Calculated properties

| Formula | Symmetry | Functional | net magnetic moment μ [μB/atom] |
|---|---|---|---|
| Nb3Ni8Al5 | Pm-3m | PBE | 0.00 |
| Heusler Cu₂ZrAl | Fm3̄m, No. 225 | PBE | 0.00 |